Calculated properties

Experimentally, unstrained MgO (Fm-3m) has a refractive index of 1.736 (mean index). At the G0W0+BSE level, MgO (+2% uniaxial strain along [001]) shows a refractive index at λ = 589 nm from the Bethe–Salpeter equation of 1.754.
At the HSE06+BSE level, Rb2Zn2OSe2 (C2/m) shows a refractive index at λ = 589 nm from the Bethe–Salpeter equation of 2.442.
At the HSE06+BSE level, tetragonal ZnLi₂SiS₄ (I4̄, #82) shows a refractive index at λ = 589 nm from the Bethe–Salpeter equation of 2.313.
In the lab, Mg2SiO4 (olivine) shows a refractive index of 1.651 (at 589 nm, mean index). At the HSE06+BSE level, Mg2SiO4 (Fd-3m) shows a refractive index at λ = 589 nm from the Bethe–Salpeter equation of 1.766.